Calculated properties

Crystal & Space group & Case & Method & Remark & Result \\
\hline
ZrHfO4 & P-4m2 & -1% biaxial strain in the (001) plane & AM05 & - & strain energy 4.266 meV/atom; mean biaxial stress (tension positive) -5.944 GPa \\
GeSi2O6 & #21 & - & optB88-vdW & doubtful & hole effective mass (harmonic mean over directions) 3.062 mₑ \\